First-principles data

Calculations on Mg replacing Al paired with a Cu interstitial defect in alpha-Al2O3 (charge +1, spin 1/2, about C1 symmetry, nucleus: O with 4 Al at 1.91 to 2.11 Å and 1 Cu at 1.96 Å, 1.96 Å from the atom with the most spin) with HSE06 yield a ¹⁷O isotropic hyperfine coupling constant of -30.6 MHz, an anisotropic part b of the ¹⁷O hyperfine interaction (A∥ = a_iso + 2b) of -13.1 MHz, an electric quadrupole interaction constant eQV_zz/h of O-17 of 2.08 MHz, an asymmetry parameter of the electric-field-gradient (EFG) tensor of 0.62, a net spin within the atom's Voronoi cell of 0.067 electrons and a PAW-sphere s spin population of the atom of 0.004 electrons.

With PBEsol on HSE06 geometries, we obtain for Rh replacing Hf in monoclinic HfO2 (charge -2, spin 1/2, about C1 symmetry, nucleus: O with 3 Hf at 2.08 to 2.14 Å, 2.54 Å from the atom with the most spin) a ¹⁷O isotropic hyperfine coupling constant of -38.6 MHz, an anisotropic part b of the ¹⁷O hyperfine interaction (A∥ = a_iso + 2b) of -5.23 MHz and a net spin within the atom's Voronoi cell of 0.045 electrons.

With PBEsol on HSE06 geometries, we obtain for Cl replacing O paired with Ga replacing Zr in monoclinic ZrO2 (charge +1, spin 1/2, on the O site with 3 Zr at a mean 2.09 Å, about C1 symmetry, nucleus: O with 3 Zr at 2.10 to 2.18 Å and 1 O at 2.26 Å, 2.26 Å from the atom with the most spin) (remark: this charge is never the stable one) a ¹⁷O isotropic hyperfine coupling constant of -33.4 MHz, an anisotropic part b of the ¹⁷O hyperfine interaction (A∥ = a_iso + 2b) of -49.4 MHz, an electric quadrupole interaction constant eQV_zz/h of O-17 of -4.63 MHz and a net spin within the atom's Voronoi cell of 0.319 electrons.

Calculations on Al replacing Si paired with Ti replacing Hf in hafnon (HfSiO4) (charge 0, spin 1/2, about Cs symmetry, nucleus: O with 1 Si at 1.63 Å, 1 Hf at 2.10 Å and 1 Ti at 2.26 Å, 2.7 Å from the atom with the most spin, mean of 2 alike) with HSE06 yield a ¹⁷O isotropic hyperfine coupling constant of -4.25 MHz, an anisotropic part b of the ¹⁷O hyperfine interaction (A∥ = a_iso + 2b) of -4.14 MHz, an electric quadrupole interaction constant eQV_zz/h of O-17 of 3.00 MHz, an asymmetry parameter of the electric-field-gradient (EFG) tensor of 0.61, a net spin within the atom's Voronoi cell of 0.021 electrons and a PAW-sphere s spin population of the atom of 0.001 electrons.